First-principles data

CH3NCH adsorbed on Si/Ti-terminated C54-TiSi2(131) (axes a < b < c) by optB88-vdW//rev-vdW-DF2 (remark: the same calculation in rev-vdW-DF2 missed its lab check) → E_form (ref. CH₄(g), NH₃(g), H₂(g)) 1.19 eV
clean (010) face of orthorhombic NiSi (Pnma, shortest axis b), O atom (bonded to 2 Si of the surface) of reacted RuO4 (split into O3Ru (on Ni and Si) and O (on Si)), coverage 0.89 per nm² by RPBE ΔSCF on r2SCAN+rVV10 geometries (remark: not checked against measurements; the thin slab distorts; the surface is metastable, as it has a lower form; other products may be lower) → O 1s core-level shift (CLS) from O bound to Ru in gas-phase RuO₄ after conversion to the vacuum scale by adding the adsorbate-free surface's work function -4.07 eV
the gas-phase reaction Zr(tBu)Cl3 → ZrCl3 + tBu by r2SCAN-D4//PBE0-D3(BJ) (remark: not checked against measurements) → bond dissociation enthalpy at 298 K 234.6 kJ mol⁻¹
amorphous InGaZnO₄ (a-InGaZnO₄), O atom (bonded to 2 Ga and 2 Zn; 3.88 Å from the defect) at an O vacancy holding two H (charge 0; as two H on metals; the missing O was bonded to 3 In and 1 Ga; nearest metals Ga at 1.7 Å, In at 2.1 Å, In at 2.3 Å, In at 2.6 Å and Zn at 3.4 Å) by LAK on r2SCAN geometries (remark: such values missed their lab check; a learned potential made the glass; the sign means little, as η is near 1) → NQCC C_Q for ¹⁷O 2.73 MHz
HfO₂ in Pca2₁, F dopant on an O site paired with a Hf vacancy, in its lowest form at each charge by r2SCAN meta-GGA (remark: its two charges lie on unlike sites or axes; not checked against measurements) → (−/3−) CTL above the VBM 0.85 eV, pressure dependence of the (-1/-3) level above EV, d(ET − EV)/dP 9 meV/GPa, pressure coefficient of the energy separation from the (-1/-3) level up to the CBM 3 meV/GPa
nitrogen migration along a Σ5 [001](310) symmetric tilt grain boundary of bcc-Mo by r2SCAN meta-GGA (remark: this method missed its lab check) → activation energy for diffusion along [001] (including any defect formation energy) 1.20 eV, activation energy for diffusion along [13̄0] (including any defect formation energy) 1.24 eV, minimum activation energy over directions, referenced to bulk diffusion 0.41 eV, activation energy in the easiest direction minus the bulk value, plus the segregation energy -1.47 eV
beta-Si₃N₄, B dopant on a Si site paired with a N vacancy, charge -1, spin 1/2, on the N site with 3 Si at a mean 1.73 Å, about Cs symmetry, nucleus: N with 3 Si at 1.71 to 1.80 Å, 1.8 Å from the atom with the most spin, mean of 2 alike by DD-PBE0 on HSE06 geometries (remark: this charge is never the stable one) → ¹⁴N Fermi contact hyperfine constant 22.8 MHz, ¹⁴N anisotropic hyperfine constant b (A∥ = a + 2b) 1.38 MHz, ¹⁴N NQCC -2.25 MHz, spin density integrated over the atom's Voronoi cell 0.035 electrons
perovskite-phase PbSnO₃, stress-free, space group R3c, pseudocubic axes a ≤ b ≤ c, single domain at 0 K and fixed strain by DFT (PBEsol) (remark: not checked against measurements; the cell is polar, so this may be a frozen ferroelectric's response) → static relative permittivity εr (lowest principal value) 45.0, principal static dielectric constant ε2 (ε1 ≤ ε2 ≤ ε3) 53.5, static dielectric constant εs (largest principal component) 53.6
amorphous SiO₂ with 4.1 OH/nm², reaction O-H* + Ru(cymene)(chd) → O-Ru(cymene)(chd·H)* (Ru(cymene)(chd) = (1,3-cyclohexadiene)(p-cymene)ruthenium), 1.45 nm² cell, gas at 10 Pa by transition-state theory on ωB97M-V//r2SCAN+rVV10 (remark: r2SCAN+rVV10 missed its lab check on sticking probabilities; a lower path may exist; one patch of a glass that a learned potential made; the saddle may be that of another motion; the slab has a lower form) → kB T² d ln k/dT for the reaction from the adsorbed state at 250 °C 0.67 eV, log10 of the first-order rate constant for reaction of the adsorbed species, in s⁻¹, at 250 °C 5.6, lg(k_rev/s⁻¹), T = 250 °C 7.8, log10 of the forward rate per site in s⁻¹ at 250 °C, ignoring the reverse reaction 2.9
one HF molecule on free-standing monolayer h-BN with a ten-atom hole (two fused rings) whose 8 rim atoms each carry one H, the relaxed defect's two sides differ, and one is called the upper, at the transition state for passing through by r2SCAN+rVV10 → max. harmonic vib. freq. of the guest (frozen host) 3784 1/cm, 2nd highest harmonic wavenumber of the guest with the sheet frozen 454 1/cm, 3rd highest guest harmonic frequency in the rigid-membrane approximation 192 1/cm, harmonic wavenumber of guest mode 4 in descending order of frequency (sheet held fixed) 145 1/cm
surface reaction Ti(NH₃)F_ads → Ti(NH₂)F_ads + H_ads on TiN(100), N/Ti termination by harmonic transition-state theory on rev-vdW-DF2 (remark: this method missed its lab check on barriers) → log₁₀ of the forward rate constant kf (s⁻¹) at 200 °C 8.8, log₁₀ of the forward rate constant kf (s⁻¹) at 300 °C 9.4, log₁₀ of the forward rate constant kf (s⁻¹) at 400 °C 9.8, log10 of the reverse rate coefficient in s⁻¹ per surface site at 300 °C, for unit coverages of the reacting species 1.9
Ti segregated at the Σ3 (111)[11̄0] symmetric tilt grain boundary in fcc Al, substituting for Al 2.3 Å from the boundary plane, one solute atom per 0.83 nm² by r2SCAN meta-GGA (remark: this method missed its lab check; may depend on the cell's size) → solute segregation energy, referenced to a substitutional site in bulk Al (negative values favour segregation) 0.03 eV
D513 Ni2Al3(11-20) with a flat, clean surface, primitive surface cell by PBEsol + Boltzmann transport (remark: the same calculation in r2SCAN missed its lab check on pure metals) → non-specularity 1 − p of electron scattering (0 if specular) 0.107, ⟨Δρ·d⟩ per surface, average over current directions, thick film 2.98 μΩ cm nm, surface-scattering contribution to the resistivity–thickness product per surface, thick-film limit, current along [0001] 3.27 μΩ cm nm, surface-scattering contribution to the resistivity–thickness product per surface, thick-film limit, current along [11̄00] 2.69 μΩ cm nm, fraction of drift momentum lost in electron scattering, 1 - p, before relaxation (0 if specular) 0.119, surface-scattering contribution to the resistivity–thickness product per surface, thick-film limit, for fully diffuse scattering (p = 0) 27.80 μΩ cm nm
C(CH₃)CH₂CH₂CH₂CH ring adsorbed on Ru(0001) by optB88-vdW//rev-vdW-DF2 (remark: the same calculation in rev-vdW-DF2 missed its lab check on binding energies) → adsorption Gibbs free energy ΔG_ads(T, p) at T = 200 °C and p = 10 Pa, harmonic approximation -0.08 eV, adsorption Gibbs free energy ΔG_ads(T, p) at T = 300 °C and p = 10 Pa, harmonic approximation 0.20 eV, adsorption Gibbs free energy ΔG_ads(T, p) at T = 400 °C and p = 10 Pa, harmonic approximation 0.49 eV
gaseous RhCl2Br, name: bromodichlororhodium by ωB97M-V//ωB97X-D3(BJ) (remark: not checked against measurements; a ground state's spin is unsure; not a one-electron transition, so may not be a spectrum's first strong band) → vertical photodetachment energy of the anion 4.89 eV
InP, interstitial H atom, in the lowest form on its migration path by HSE06 hybrid DFT (remark: the same calculation in r2SCAN missed its lab check) → P_min (q = +1, EF at VBM), lowest principal value of the elastic dipole tensor Pij (P > 0 for expansion) 5.1 eV, P2 (principal elastic dipole components ordered P1 ≤ P2 ≤ P3, positive = expansive), q = +1, EF = E_VBM 5.1 eV, highest elastic dipole principal value for the defect with charge +1, Fermi level at the top of the valence band (expansion positive) 8.4 eV
a-InGaZnO (In:Ga:Zn = 1:2:1), Ga atom (bonded to 5 O; 3.56 Å from the defect) at interstitial H (charge -1; as H on metal; nearest metals Zn at 1.8 Å, In at 1.9 Å, Zn at 2.8 Å, Ga at 3.0 Å and Zn at 3.2 Å) by HSE06 on r2SCAN geometries (remark: such values missed their lab check; a learned potential made the glass; usually not the lowest form at this charge; includes a lasting rearrangement of the glass) → ⁷¹Ga quadrupolar coupling constant C_Q 14.1 MHz
Si(CH₃)₃(NHSiH₃) + H₃PO₄ = Si(CH₃)₃(OP(O)(OH)₂) + SiH₃(NH₂) (aqueous, forward reaction), undissociated molecules at 1 mol/L in pure water, no explicit solvent by DLPNO-CCSD(T)/CBS//B3LYP-D4 plus ωB97M-V/SMD solvation (remark: checked against only a few measurements) → ΔrG(25 °C) -48.2 kJ mol⁻¹
the gas-phase dissociation Ga(NEt2)3⁺ → Ga(NEt2)2⁺ + NEt2 by ωB97M-V//ωB97X-D3(BJ) (remark: not checked against measurements) → dissociation energy at 0 K 1.85 eV
CH3CH(CH3)NCHCHNC(CH2)CH3 adsorbed on Ni-terminated δ-Ni2Si(100) (axes b < a < c) by rev-vdW-DF2 (remark: this method missed its lab check on binding energies) → adsorption Gibbs free energy ΔG_ads(T, p) at T = 200 °C and p = 10 Pa, harmonic approximation -1.39 eV, adsorption Gibbs free energy ΔG_ads(T, p) at T = 300 °C and p = 10 Pa, harmonic approximation -1.04 eV, adsorption Gibbs free energy ΔG_ads(T, p) at T = 400 °C and p = 10 Pa, harmonic approximation -0.69 eV
Al2Y in Fd-3m, interstitial Al by PBEsol + dilute-defect thermodynamics (remark: not checked against measurements; a host atom left its site as it relaxed) → effective E_f of the defect in stoichiometric material at low T 3.67 eV
atomic N adsorbed on hydroxylated rutile SnO2(110), with 4.7 terminal OH and 4.7 bridging OH per nm², coverage 0.78 per nm² by r2SCAN+rVV10 (remark: the gap nearly closes, so it's sensitive to the cell and method; a lower structure may have been missed; at best metastable, as a reacted form is lower in r2SCAN+rVV10; a bond of the surface opens) → Ec^nl contribution to E_ads -0.06 eV, ΔZPE of adsorption 0.08 eV, highest adsorbate harmonic frequency 1301 1/cm
a-InGaZnO (In:Ga:Zn = 2:1:1), O atom (bonded to 3 In; 3.40 Å from the defect) at interstitial H (charge -1; as a hydroxyl; nearest metals Ga at 2.5 Å, Ga at 2.6 Å, In at 2.7 Å, In at 2.7 Å and In at 2.8 Å) by HSE06 on r2SCAN geometries (remark: such values missed their lab check; a learned potential made the glass; metals trap two of the electrons, and in HSE06 such forms are almost never as stable as charge +1; includes a lasting rearrangement of the glass; the sign means little, as η is near 1) → NQCC C_Q for ¹⁷O -3.33 MHz
gaseous Si(OCH2)(OCH3)3 by ωB97X-D3(BJ) → magnitude of the dipole moment 0.92 D